First-principles data

| Formula | Space group | Method | Bulk modulus [GPa] |
|---|---|---|---|
| Ta$_{4}$SbC$_{2}$As | P-6m2 | MACE-MPA-0 (machine-learned potential) | 216 |
| Al$_{2}$Te$_{4}$Se | I4/m | PET-OMAD-S (machine-learned potential) | 24 |